Simulation summary

interstitial indium near the interface between amorphous HfO2 and the underlying amorphous InGaZn4O7, 1.6 Å into the amorphous InGaZn4O7 from interface 1, bonded to 5 O at charge +3 / TASK (remark: one site in one model; shallow levels aren't counted; includes a wider rearrangement of the stack) / most stable charge state over the full EF range of the a-InGaZn4O7 bandgap 3 e
pre-reaction complex of the gas-phase abstraction Al(N(CH3)2)3 + Br → Al(CH3NCH2)(N(CH3)2)2 + HBr, doublet / ωB97X-D3(BJ) / scissile C–H bond distance 1.10 Å / Mayer bond index of the C-H bond that the reaction cleaves 0.94 / r_Br–H (bond formed during the reaction) 2.94 Å / Mayer bond order of the new Br–H bond made by the reaction 0.00
reaction Co(acac)2(g) + Si2H6(g) → Co(s) + 2 SiH3OC(CH3)(CHC(CH3)(O))(g), acac: acetylacetonate / ωB97M-V with measured sublimation enthalpies (remark: this method missed its lab check) / ΔrH(298 K) -1.06 eV
B2Hf in P6/mmm, Bi-on-B substitution / optB86b-vdW on r2SCAN geometries (remark: not checked against measurements; may not be converged with the cell's size) / solution energy of Bi relative to bulk Bi and bulk B 11.38 eV
α-cristobalite SiO2(101) with 4.9 Q³ silanols/nm², C atom (in C4H10AlO3; bonded to 3 H and C) of the adsorbed product of the step O-AlEt2* + O3 → O-AlEt(CH2CH2-OOOH)* (earlier: AlEt3 monomer binds at O-H and loses Et as C2H6), coverage 0.61 per nm² / PBEsol ΔSCF on r2SCAN+rVV10 geometries (remark: its lab check passed, but had no case like this; the product may have lower forms) / C 1s core ionization energy (relative to the vacuum level of the surface with no adsorbate, calibrated using one experimental peak) 290.06 eV
Si, substitutional Zn dopant next to a C interstitial, net spin 0 μB at charge 0 and 1 μB at charge -1, in a metastable form at charge -1 / HISS (remark: it has rearranged away from the named sites; the same atoms are lower as another defect; one charge would lose its carrier to a band; from an extrapolated curve; such values missed their lab check) / reorganisation energy λ for q = -1, starting at the q = 0 equilibrium geometry 0.11 eV / Huang–Rhys S of the final charge state -1 after a vertical transition at the geometry of charge state 0 8.8
near-interface Si vacancy in an a-SiO2/a-InGaZnO4 stack, 1.8 Å into the amorphous SiO2 from interface 1 / r2SCAN meta-GGA (remark: one site in one model; shallow levels aren't counted; includes a wider rearrangement of the stack) / stable charge state at the a-InGaZnO4 VBM 2 e / stable defect charge for the Fermi level at the bottom of the conduction band of amorphous InGaZnO4 -4 e
ordered AlSb0.5As0.5 in P-4m2, W interstitial, an ordered alloy, in the growth that favours it most, with chemical potentials relative to the elements of 0 eV for W / r2SCAN+rVV10 with HSE06 band edges (remark: a lower state may be missing; not checked against measurements) / energy of formation for net charge +2 with the electron chemical potential at the VBM 2.69 eV / energy of formation for net charge +1 with the electron chemical potential at the VBM 2.98 eV / energy of formation for net charge 0 with the electron chemical potential at the VBM 3.88 eV / energy of defect formation with the Fermi level at the gap centre 3.64 eV